DFT results

Q: What does r2SCAN meta-GGA give for Hf2ZrTiO8 (space group C222) (+0.5% biaxial strain in the (001) plane) (remark: doubtful)?
A: The hole mass (harmonic mean over directions) is 2.987 m_e.

Q: What does DFT (PBEsol) give for gallium phosphate (GaPO₄) (space group #82) (remark: doubtful)?
A: The hole mass (harmonic mean over directions) is 4.511 m_e.

Q: What does LAK give for Ca₂O₆SiTi (space group #123) (+1% uniaxial strain along [110], other dimensions held) (remark: doubtful)?
A: The hole mass (harmonic mean over directions) is 1.152 m_e.

Q: What does DFT (PBEsol) give for TiGeSiO6 (space group P2) (-1% biaxial strain in the (001) plane) (remark: doubtful)?
A: The hole mass (harmonic mean over directions) is 2.652 m_e.

Q: What does PBE+D3(BJ) give for Al₃InO₈Zn₂ (space group #166) (+3.6% shear strain between [1-100] and [0001])?
A: The hole mass (harmonic mean over directions) is 1.705 m_e.

Q: What does SCAN give for ScGa2AlO6 (space group Cm) (remark: doubtful)?
A: The hole mass (harmonic mean over directions) is 2.574 m_e.

Q: What does DFT (PBEsol) give for OsSbSe (space group #14) (+2.4% biaxial strain in the (001) plane)?
A: The hole mass (harmonic mean over directions) is 0.974 m_e, the energy relative to the unstrained cell is 22.50 meV/atom and the mean in-plane stress, positive in tension is 7.462 GPa.

Task: estimate the DFT (PBE) result for hexagonal perovskite cesium magnesium chloride.
Answer: hole mass (harmonic mean over directions) 2.320 m_e

Q: What does LAK give for SnSiO4 (space group C2221)?
A: The hole mass (harmonic mean over directions) is 3.917 m_e.

Q: What does DFT (PBE) give for tetragonal yttrium oxychloride (space group #129)?
A: The hole mass (harmonic mean over directions) is 0.980 m_e.

Q: What does DFT (PBEsol) give for Al₃Ga₂InN₆ (space group #8) (+3% uniaxial strain along [100])?
A: The hole mass (harmonic mean over directions) is 0.549 m_e, the energy relative to the unstrained cell is 8.481 meV/atom and the uniaxial stress, positive in tension is 8.287 GPa.

Q: What does DFT (PBEsol) give for arsenopyrite (iron arsenic sulfide) (-2.25% biaxial strain in the (001) plane, other dimensions held) (remark: doubtful)?
A: The hole mass (harmonic mean over directions) is 1.500 m_e and the energy relative to the unstrained cell is 20.69 meV/atom.

Q: What does DFT (PBEsol) give for HfO₆Sr₂Ti (space group #38) (remark: doubtful)?
A: The hole mass (harmonic mean over directions) is 1.352 m_e.

Task: estimate the DFT (PBEsol) result for AlAs₂Ga₂Sb (space group #8) (+2% biaxial strain in the (001) plane).
Answer: hole mass (harmonic mean over directions) 0.076 m_e, energy relative to the unstrained cell 6.862 meV/atom and mean in-plane stress, positive in tension 2.213 GPa

Q: What does GLLB-SC give for WMoS4 (space group Cm) (-3.6% biaxial strain in the (100) plane)?
A: The hole mass (harmonic mean over directions) is 0.945 m_e.

Q: What does SCAN give for ZrPtS4 (space group C2/m) (-0.8% uniaxial strain along [001]) (remark: doubtful)?
A: The hole mass (harmonic mean over directions) is 0.875 m_e.